First-principles data

With r2SCAN+rVV10, we obtain for the etch step F2(g) → F (on a further Si and a further Si) + F (on a further Si), with the surface's Si-Si parted (the first reaction of F2 near the C-Si back bond of (*Si)CF3; once the site has reacted with 2 F2; C in place of the reacting Si atom) on Si(100)-2×1 with the dangling bond of every dimer atom saturated by one F (A_cell = 1.18 nm²) (remark: its k-points omit Γ, so the gap may be too wide; the saddle may be that of another motion) a theoretical transition-state bandgap of the thin slab with surface states of 0.77 eV.
With r2SCAN+rVV10, we obtain for a substrate-free ZrO2 film with a thickness of 8 cation layers, cut parallel to the (011) plane of the polar Pca21 crystal (polar axis [001], clean surfaces, cell relaxed in plane, unrelaxed areas, surfaces named by the polarization before relaxation) (remark: not checked against measurements; the film left that phase as it relaxed, and what it became depends on the search) an average bond length in cation layer 1 from the positive polar surface of 2.116 angstrom, an average bond length in cation layer 2 from the positive polar surface of 2.145 angstrom, an average bond length in cation layer 3 from the positive polar surface of 2.131 angstrom, an average bond length in cation layer 4 from the positive polar surface of 2.135 angstrom, an average bond length in cation layer 5 from the positive polar surface of 2.135 angstrom and an average bond length in cation layer 6 from the positive polar surface of 2.131 angstrom.
Calculations on a freestanding (101)-oriented tetragonal HfO2 (P42/nmc) thin film with a thickness of 6 cation layers (indexed with a = 3.6 Å, b = 3.6 Å, c = 5.2 Å, coverage of 2 H2O per 45 Å² on each surface) with one-shot HSE06 on r2SCAN+rVV10 orbitals and geometries (remark: this method missed its lab check; sensitive to the arrangement of H; the k-mesh can miss a band edge) yield a bulk-referenced IP of the surface with the higher vacuum energy of 8.21 eV and a bulk-referenced ionization potential on the side with the lower vacuum level of 8.13 eV.
Calculations on an O atom (bonded to 2 In and 2 Zn; to 1 In and 3 Zn without the defect; 2.29 Å from the defect) at an O vacancy holding one H (charge -1; as H on metal; the missing O was bonded to 1 In and 3 Zn; nearest metals Zn at 1.6 Å, Zn at 1.8 Å, In at 2.0 Å, Zn at 2.2 Å and Zn at 3.1 Å) in amorphous In-Ga-Zn oxide (In:Ga:Zn = 5:1:6) with r²SCAN (remark: such values missed their lab check; a learned potential made the glass; it may ionize in a larger cell; metals trap two of the electrons, and in HSE06 such forms are almost never as stable as charge +1) yield an electric quadrupole coupling constant C_Q of the O-17 nucleus of 3.04 MHz and a ηQ of 0.79.